DFT results

Formula & Symmetry & System & measured & Method & Result \\
\hline
W2ReS3Se3 & - & two-dimensional crystal & - & PBE & mean density of states in a window of roughly ±0.2 eV centred on E_F 0.703 states/eV per atom \\
ReLa3O8 & Cmcm & ε = +1% along [100], all other strain components zero & - & PW91 & calculated E_g (direct) 1.897 eV \\
NbO2 & I41/amd & -3% biaxial strain in the (001) plane & unstrained NbO2 (I41/a): density = 5.9 g/cm³ (single crystal, 293 K) & PBEsol & a-axis lattice constant 3.882 angstrom; c lattice constant 8.794 angstrom; ρ 6.260 g/cm^3; mean nearest-neighbour distance 1.941 angstrom; shortest Nb–X distance (X in the first shell) 1.941 angstrom; maximum first-shell bond length around niobium 2.162 angstrom \\
Nb & Im-3m & - & - & WC & mean density of states in a window of roughly ±0.2 eV centred on E_F 1.470 states/eV per atom; average Fermi velocity 5.768 10⁵ m/s \\
SnLiMg & F-43m & - & - & PBE & ρ 3.751 g/cm^3; mean nearest-neighbour distance 2.783 angstrom; a-axis lattice constant 6.427 angstrom; average nearest-neighbor distance at the 8-coordinate Li site 2.783 angstrom \\
SrGa2HfO6 & Imm2 & - & - & r2SCAN & effective mass of electrons 0.50 m_e \\
Ni4VLi5O10 & R-3m & - & - & r2SCAN & net magnetization 0.30 Bohr magnetons per atom \\
ordered In0.5Sc0.5N & Pna21 & +2.4% [100] uniaxial strain & - & PBEsol & elastic strain energy 3.002 meV per atom; stress along the uniaxial loading direction (positive for tension) 2.765 GPa \\